First-principles data

Q: What does RPBE give for H_i in bcc Mo at the asymmetric Σ75 GB (3 -4 0)/(2 -11 10), 52.2° (site 66 of 210, sorted from most to least stable with an ML potential, 0.67 solute atoms nm⁻²) (remark: not checked against measurements)?
A: The impurity segregation energy from the most stable site in the molybdenum bulk (negative if the impurity is bound) is -0.41 eV.